* (01-12)-oriented Bi8Ca12NbS16Sc11 surface (P-3m1, No. 164): RPBE adsorption energy of H by RPBE -0.20 eV
* (0001)-oriented GaLiMgPt surface (P-3m1, No. 164), slab: large: RPBE adsorption energy of H by RPBE -0.14 eV, adsorption energy of CH3 by RPBE 1.12 eV, adsorption energy of H less that of CH3 by RPBE -1.27 eV
* Pd2ZnSi (P21): RPBE adsorption energy of H by RPBE 0.15 eV, adsorption energy of CO by RPBE -0.78 eV
* (010)-oriented Au8Cu2Pd5Zr5 surface (P2/c, No. 13): RPBE adsorption energy of H by RPBE -0.19 eV
* In8Bi (I4/mmm), (301) surface: RPBE (remark: relaxed again to a c axis 7% longer than its try's) adsorption energy of H by RPBE 0.75 eV, adsorption energy of OH by RPBE 0.38 eV, adsorption energy of H less that of OH by RPBE 0.38 eV
* Ru4AlGe3 (Pmmm), (100) surface: RPBE adsorption energy of H by RPBE -0.18 eV, adsorption energy of S by RPBE -0.68 eV, adsorption energy of H less that of S by RPBE 0.49 eV
* Pd12Cu3Sb4 (P63/m), (0001) surface: RPBE adsorption energy of H by RPBE -0.39 eV, adsorption energy of S by RPBE -1.05 eV, adsorption energy of H less that of S by RPBE 0.66 eV
* (11-20)-oriented Li7NiSn3 surface (R3m, No. 160): RPBE adsorption energy of H by RPBE -0.42 eV